Simulation summary

formula & symmetry & system & theory & result \\
\hline
PtSeTe & P21/m, no. 11 & - & optB88-vdW & DOS near EF (about ±0.4 eV) 0.370 states/eV per atom \\
ZnLiRbSe2 & I-4m2, no. 119 & - & HSE06 & calculated minimum direct band gap 2.938 eV \\
Sn2Sr & P-3m1, no. 164 & - & PET-MAD-S 1.6 (machine-learned potential) & mean atomic volume 33 Å^3/atom \\
Sn2CdPbSb4 & I-4, no. 82 & - & LDA & DOS near EF (about ±0.2 eV) 0.461 states/eV per atom \\
Lu2Si2Se7 & C2/m & - & r²SCAN & mean radius of the first coordination shell around the selenium site 2.264 Å \\
AlGa2P2As & Imm2, no. 44 & +3% equibiaxial strain in (010) & PBEsol & mean atomic volume 22 Å^3/atom \\
Pt2Si & I4/mmm & - & AM05 & minimum optical phonon frequency ω_min at the Γ point (imaginary modes negative) 139.9 cm-1 \\
InIBr2 & Cm & - & rVV10 & bulk elastic modulus 15 GPa \\